When interstitial O in amorphous In-Ga-Zn oxide (In:Ga:Zn = 3:1:1) (at a site where it rests at charge 0 as a peroxide ion, with O bonded to Ga at 1.95 Å, Zn at 2.14 Å, In at 2.30 Å, and O bonded to Zn at 2.09 Å, In at 2.26 Å, In at 2.43 Å) is calculated with DD-PBE0 (remark: a learned potential made the glass; not checked against measurements, and a related check on crystals missed; one site in one model; includes a lasting rearrangement of the glass), the (0/2-) level's depth below the conduction band minimum is 1.14 eV and the (0/2-) level relative to the valence band maximum is 1.87 eV.
We ran r2SCAN+rVV10 on the etch step (*O)3Si(CH3) + F(g) → (*O)3Si(CH2•) + HF(g) (F• taking H) on hydroxylated α-cristobalite SiO2(101) with 4.9 single silanols per nm² (surface area of 1.63 nm² per cell) (remark: this method missed its lab check on barriers; no saddle was found; semilocal DFT tends to lower or remove radicals' barriers) and found that its transition-state energy relative to the initial state of the path is 0.00 eV and its overall barrier including desorption (largest rise from any state to a later one) is 0.62 eV.